DFT results

interstitial N at the coincidence interface of tetragonal MoSi2(110) with Ru(0001), A = 1.24 nm² per solute, coincidence lattice of 7:19 surface meshes, azimuthal rotation 4.2°, Ru strained by 1.6% and 1.3% by r2SCAN meta-GGA (remark: this method missed its lab check; an idealized interface, with no sites tried inside the Ru; the conductor would break within itself first) -> Rice-Wang change in the work of separation per solute atom (negative if embrittling) (solute on the MoSi2 fracture surface) -2.08 eV, change in the work of separation per area (solute on the MoSi2 fracture surface) -0.27 J/m²
m-ZrO2(-111) hydroxylated with 4.5 bridging OH nm⁻², reaction O-H* + Mo(MeCp)(CO)2(NO) → O-Mo(CO)2(NO)* + MeCpH (Mo(MeCp)(CO)2(NO) = dicarbonyl(methylcyclopentadienyl)(nitrosyl)molybdenum), cell footprint 1.33 nm² by HSE06-D3(BJ)//r²SCAN+rVV10 (remark: r2SCAN+rVV10 missed its lab check on barriers) -> activation barrier (from the adsorbed state) 1.13 eV, transition-state energy (relative to the separated reactants) -0.09 eV
IGZO (P2/m), Va_In–W_In complex, Ga and Zn ordered in rows, charge +2, spin 1, on the In site with 6 O at a mean 2.19 Å and the In site with 6 O at a mean 2.19 Å, about C2 symmetry, nucleus: O with 2 Ga at 1.87 to 2.20 Å and 2 Zn at 1.97 Å, 2.94 Å from the atom with the most spin, mean of 2 alike by HSE06 hybrid DFT -> principal ¹⁷O hyperfine value (smallest in size) 0.40 MHz, principal ¹⁷O hyperfine value (middle in size) 0.55 MHz, principal ¹⁷O hyperfine value (largest in size) -6.47 MHz, core-polarization part of the isotropic ¹⁷O hyperfine coupling 1.84 MHz
a shorted capacitor of tetragonal (P4mm) BaTiO3 (001) between Pt(001) electrodes, 17 cation planes thick, ending in BaO, at -2% biaxial strain, fcc Pt strained to fit the film, abrupt single-domain model, planes counted from the interface that the polarization points away from by r²SCAN+rVV10 (remark: not checked against measurements) -> mean cation Bader charge in cation plane 7 1.56 e, mean cation Bader charge in cation plane 8 2.27 e, mean cation Bader charge in cation plane 9 1.56 e, mean cation Bader charge in cation plane 10 2.27 e, mean cation Bader charge in cation plane 11 1.56 e, mean cation Bader charge in cation plane 12 2.27 e
Si(100)-(2×1) with the dangling bond of every dimer atom saturated by one H, C atom (in C2H5O; bonded to 3 H and C) of reacted MeCHO (turned into C2H5O (with H from the slab, on Si)), at a coverage of 0.85/nm² by r²SCAN ΔSCF on r²SCAN+rVV10 geometries (remark: not checked against measurements; other products may be lower) -> core-level C 1s binding-energy shift (relative to C bonded to 3 H and C in gaseous MeCHO) -1.81 eV, initial-state part of the C 1s shift (relative to C bonded to 3 H and C in gaseous MeCHO) -0.41 eV, final-state (screening) part of the C 1s shift (relative to C bonded to 3 H and C in gaseous MeCHO) -1.40 eV
CH3CH2CH2CH* → CH3CH2CH2C* + H* on Ni/Si-terminated NiSi(111) by r²SCAN+rVV10//rev-vdW-DF2 (remark: not checked against measurements) -> reaction energy (each species adsorbed separately) -0.01 eV
(101)-oriented α-cristobalite SiO2 with a single-silanol surface concentration of 4.9 × 10¹⁴ cm⁻², C atom (in C6H15HfO3; bonded to 3 H and C; one of 4 alike) of the adsorbed product of the step O-Hf(OiPr)3* + H2O → O-Hf(OH)(OiPr)2* + iPrOH (earlier: Hf(OiPr)4 monomer binds at O-H and loses OiPr as iPrOH), at a coverage of 0.61/nm² by r²SCAN on r²SCAN+rVV10 geometries (remark: the product may have lower forms) -> Bader charge of C (ground state) 0.02 e, Bader charge of C (with the core hole, counting its charge) -1.10 e, adsorbate's gain of Bader electrons with the core hole (which overstates the charge transfer) 0.07, range of the initial-state C 1s shifts over the like atoms (highest less lowest) 0.51 eV
IrLaSi3 (I4mm), geometry optimized at the r²SCAN level by DFT (PBEsol) -> ballistic conductance per area (across the (001) plane) 0.373 ×10¹⁵ S/m², ballistic conductance per area (across the (100) plane) 0.374 ×10¹⁵ S/m², ballistic conductance per area (across the (110) plane) 0.384 ×10¹⁵ S/m², ballistic conductance per area (across the (101) plane) 0.390 ×10¹⁵ S/m², ballistic conductance per area (across the (111) plane) 0.384 ×10¹⁵ S/m²
amorphous Ga2O3, O atom (bonded to 3 Ga at 1.81 to 2.02 Å), defect-free, quenched sample 1 by HSE06 on r²SCAN geometries (remark: such values missed their lab check; a learned potential made the glass) -> quadrupole coupling C_Q of ¹⁷O 5.51 MHz
SnAuLi2 (F-43m), geometry optimized at the r²SCAN level by PBEsol + Boltzmann transport with a constant mean free path (remark: not checked against measurements) -> transverse orbital magnetoresistance Δρ/ρ (averaged over three axes, with field times mean free path at 100 T nm) 0.70 %, transverse orbital magnetoresistance Δρ/ρ (averaged over three axes, with field times mean free path at 1000 T nm) 22 %, longitudinal orbital magnetoresistance Δρ/ρ (averaged over three axes, with field times mean free path at 100 T nm) 0.74 %, longitudinal orbital magnetoresistance Δρ/ρ (averaged over three axes, with field times mean free path at 1000 T nm) 18 %
180° DW on (10-10) in wurtzite-type Zn0.833Cd0.167O, zigzag IDB*, single disorder realization, 216 sites by LDA on r²SCAN+rVV10 geometries (remark: not checked against measurements) -> wall energy 168 mJ/m², mean barrier for the wall to move one step, held flat 252 mJ/m²
amorphous HfO2 with 6.7×10¹⁴ OH/cm², reaction O-H* + HfCp2Me2 → O-Hf(C5H5)2Me* + CH4 (HfCp2Me2 = bis(cyclopentadienyl)dimethylhafnium) at a full inhibitor layer of bis(dimethylamino)dimethylsilane (bound by SiMe2(NMe2)2 + H* → SiC4H12N* + C2H7N; 1.7 per nm²), less one molecule per cell,, 1.19 nm² supercell, gas pressure 10 Pa by transition-state theory on r²SCAN+rVV10 (remark: not checked against measurements; one patch of a glass that a learned potential made; with estimated vibrations) -> log10 of the rate constant of desorption of the gaseous product in s⁻¹ (250 °C) 11.6, log10 of the reaction probability per collision (250 °C) -6.4